Simulation summary

Compound & Symmetry & Theory & Remark & Largest atomic moment [μB] & Magnetisation [T] & Lead of parallel spins over the best other order [meV per magnetic atom] \\
\hline
trigonal GdBi11Ge12Te36 & P3 & r2SCAN+rVV10 & the magnetic order is undecided & 7.03 & 0.04 & 0.0 \\